{"formula": "YScTa2Ir4P4", "sg": "Pm", "xc": "DFT-HSE06", "density [g/cm³]": 10.86, "mean distance to the nearest neighbour [Å]": 2.496, "lattice constant a [Å]": 5.947, "lattice constant b [Å]": 4.207, "lattice constant c [Å]": 8.488, "β of the conventional cell [°]": 90.66}
{"formula": "TaNi5", "sg": "C2/m", "xc": "EAM (force field)", "shear modulus (Hill average) [GPa]": 86.10, "Young's modulus (Hill average) [GPa]": 226.1, "Poisson's ratio (Hill average)": 0.313, "longitudinal speed of sound in a polycrystal [km/s]": 5.278, "transverse speed of sound in a polycrystal [km/s]": 2.755, "elastic Debye temperature [K]": 405.7}
{"formula": "In2Ga4PAs5", "sg": "P3m1", "case": "indium-site germanium (Ge_In) (next to 1 As and 3 P), 1 in 8", "xc": "DSH", "calculated widest gap near the Fermi level [eV]": 0.324, "calculated gap between filled and empty levels [eV]": 0.000}
{"formula": "CaIrSn3", "sg": "I4mm", "case": "(100) face, 7.1 Å film", "xc": "DFT-r2SCAN", "remark": "doubtful: the cells may differ in a second way, such as a distortion that only some of them made, so their differences needn't come from the stated change", "work function [eV]": 4.1}
{"formula": "chalcopyrite MgGeAs2", "case": "germanium-site cobalt (Co_Ge), 1 in 10", "xc": "DFT-PBEsol", "net spin moment of the cell [μB]": 1, "largest spin moment on one atom [μB]": 0.643}
{"formula": "Au2GeSb", "sg": "R-3m", "case": "neutral gold-site vacancy (V_Au), 28-atom cell, from the pure elements", "xc": "DFT-PBEsol", "defect formation energy [eV]": 0.4}
{"formula": "HgPF6Br", "sg": "P1", "case": "nanosheet, 2 layers", "xc": "HSE12+SOC", "calculated smallest direct gap [eV]": 1.492}
{"formula": "Nb2MoAl12", "sg": "Cm", "xc": "DFT-r2SCAN", "mean distance from Mo to its 10 nearest neighbours [Å]": 2.694, "mean distance from Nb to its 10 nearest neighbours [Å]": 2.767}
{"formula": "hexagonal Mn3Ge", "case": "germanium-site silver (Ag_Ge), 1 in 6", "xc": "DFT-r2SCAN", "lattice constant a [Å]": 5.528, "lattice constant c [Å]": 4.450, "mean distance from the doped site to its 12 nearest neighbours [Å]": 2.778, "change in volume per atom [%]": 4.810}
{"formula": "K3ZrTa2O9", "sg": "P-3m1", "case": "neutral interstitial oxygen (O_i), 45-atom cell, from the pure elements", "xc": "DFT-HSE06", "remark": "doubtful: it includes the strain energy of another functional's geometry", "defect formation energy [eV]": 1.6}
{"formula": "Hf2SeSTe2", "sg": "C2/m", "xc": "r2SCAN+D3(BJ)", "energy of mixing from HfSTe and HfSeTe in the P2/m structure [meV/atom]": 2.618}
{"formula": "HCdOF", "sg": "Pmn21", "case": "(010) face, 11.0 Å film", "xc": "SevenNet-l3i5 (machine-learned potential)", "surface energy [J/m2]": 0.3}
{"formula": "SrLaCoH6", "sg": "F-43m", "case": "(110) face, 7.7 Å film", "xc": "DFT-r2SCAN", "remark": "doubtful", "net moment [μB/atom]": 0.2}
{"formula": "VPd11", "sg": "Cmmm", "case": "(010) face, 17.4 Å film", "xc": "DFT-PBEsol", "density of states within about 0.2 eV of the Fermi level [states/eV per atom]": 1.263}
{"formula": "Sn3Sb2Se6", "sg": "P-31m", "case": "(10-11) face, 9.3 Å film", "xc": "DFT (LDA)", "ionization energy [eV]": 4.1}
{"formula": "TiWSi", "sg": "Pnma", "xc": "r2SCAN+SOC", "energy of formation [eV/atom]": -0.6}
{"formula": "Ba6Mg2In", "sg": "Fmmm", "case": "(100) face, 12.1 Å film", "xc": "SG4", "work function [eV]": 2.5}
{"formula": "HfZrSn", "sg": "Pnma", "case": "(001) face, 13.6 Å film", "xc": "DFT-PBEsol", "surface energy [J/m2]": 1.9}
{"formula": "NpCl3", "sg": "P63/m", "case": "(0001) face, 4.2 Å film", "xc": "DFT-PBEsol", "remark": "doubtful", "work function [eV]": 4.6}
{"formula": "ordered CuS0.5Te0.5", "sg": "P4mm", "xc": "r2SCAN+D3(BJ)", "lattice constant a [Å]": 3.704, "lattice constant c [Å]": 5.564}
{"formula": "KIBr", "sg": "C2/m", "xc": "DFT-r2SCAN", "mean electron mass [m_e]": 0.98}
{"formula": "HfZrSn2Se8", "sg": "P3m1", "case": "P substituting for Se (site 7 of 8), 1 in 32", "xc": "DFT-r2SCAN", "remark": "doubtful: it includes the strain energy of another functional's geometry", "substitution energy [eV]": 2.3}
{"formula": "Sr2FeO3F", "sg": "I4mm", "case": "neutral oxygen-site vacancy (V_O) (next to 1 Fe), 28-atom cell, from the pure elements", "xc": "DFT-HSE06", "defect formation energy [eV]": 5.0}
{"formula": "YCd2BiO6", "sg": "R3", "case": "neutral O interstitial, 30-atom cell, from the pure elements", "xc": "DFT (LDA)", "remark": "doubtful: it includes the strain energy of another functional's geometry", "defect formation energy [eV]": 0.8}
{"formula": "RbCrSe2", "sg": "P-3m1", "xc": "PBEsol+DMFT", "largest lasting moment of a d shell in the paramagnet [μB]": 3.277, "largest instantaneous moment of a d shell [μB]": 3.466}
{"formula": "braggite PdPt3S4", "case": "sulfur-site chlorine (Cl_S), 1 in 16", "xc": "DFT (LDA)", "remark": "doubtful: it includes the strain energy of another functional's geometry", "substitution energy [eV]": 1.2}
{"formula": "VSnS4", "sg": "P21/c", "case": "(001) face, 12.4 Å film", "xc": "DFT-PBEsol", "mean distance to the nearest neighbour [Å]": 2.262, "distance between the film's outermost nuclei [Å]": 12.28, "shortest distance between two atoms [Å]": 2.092}
{"formula": "NiAs-type NbS", "case": "niobium-site antimony (Sb_Nb), 1 in 24", "xc": "DFT-r2SCAN", "lattice constant a [Å]": 3.316, "lattice constant c [Å]": 6.676, "mean distance from the doped site to its 6 nearest neighbours [Å]": 2.660, "change in volume per atom [%]": 1.834}
{"formula": "Mn2GeO4", "case": "(010)-oriented film, about 14 Å thick", "xc": "HISS", "remark": "not the ground state", "largest spin moment on one atom [μB]": 4.384}
{"formula": "ThSi2-type YSi2", "xc": "WC", "density of states within about 0.4 eV of the Fermi level [states/eV per atom]": 0.411}
{"formula": "Cs3Cl2Br", "sg": "P-3m1", "xc": "DFT-HSE06", "calculated band gap [eV]": 5.7}
{"formula": "A15 Ta3Sn", "case": "tin-site calcium (Ca_Sn), 1 in 8", "xc": "rev-vdW-DF2", "remark": "doubtful: it includes the strain energy of another functional's geometry", "substitution energy [eV]": 3.3}